At the r²SCAN level, Sc<sub>2</sub>NbGaC<sub>2</sub> (space group P6<sub>3</sub>/mmc) shows an average volume per atom of 14.7 Å^3/atom.

At the r2SCAN+U level, tetragonal spinel nickel chromite shows a modulus of rigidity (G) of 64 GPa and a Young's modulus (Y) of 173 GPa.